First-principles data

[harmonic transition-state theory on optB88-vdW//rev-vdW-DF2] dissociation H2O* → OH* + H* on the Mo(110) surface precovered with 1.1 toluene molecules per nm², surface cell area 1.75 nm² (remark: the same calculation in rev-vdW-DF2 missed its lab check on clean surfaces' barriers): log10 k_fwd (s⁻¹) at 200 °C = 9.5, log10 k_fwd (s⁻¹) at 300 °C = 10.0, log10 k_fwd (s⁻¹) at 400 °C = 10.3, log10 of the reverse rate coefficient in s⁻¹ per surface site at 300 °C, for unit coverages of the reacting species = -2.4